entrance-channel complex of the gas-phase WBr₅ + BH₃ → WHBr₄ + BH₂Br exchange reaction, calculated as a doublet; ωB97X-D3(BJ); scissile W–Br bond distance: 2.49 Å; Mayer bond order (MBO) of the W–Br bond cleaved during the reaction: 0.88; scissile B–H bond distance: 1.20 Å; Mayer bond order (MBO) of the B–H bond cleaved during the reaction: 0.95; distance between the W and H atoms that become bonded in the reaction: 3.41 Å; MBO of the W–H bond that forms in the reaction: 0.00
prereaction complex for the insertion WBr₅(g) + SiH₂(g) → W(SiH₂Br)Br₄(g), calculated as a doublet; ωB97X-D3(BJ); scissile W–Br bond distance: 2.59 Å; Mayer bond order (MBO) of the W–Br bond cleaved during the reaction: 0.60; distance between the W and Si atoms that become bonded in the reaction: 3.12 Å; MBO of the W–Si bond that forms in the reaction: 0.26; distance between the Si and Br atoms that become bonded in the reaction: 2.40 Å; MBO of the Si–Br bond that forms in the reaction: 0.77
gaseous WBr2⁺, quartet, cation of: tungsten dibromide; ωB97X-D3(BJ); W–Br interatomic distance (central atom to ligand): 2.309 Å; Br–W–Br interatomic angle: 145 degrees
gaseous WBr2⁻, sextet, anion of: tungsten dibromide; ωB97X-D3(BJ) (remark: a ground state's spin is unsure); W–Br interatomic distance (central atom to ligand): 2.550 Å; Br–W–Br interatomic angle: 180 degrees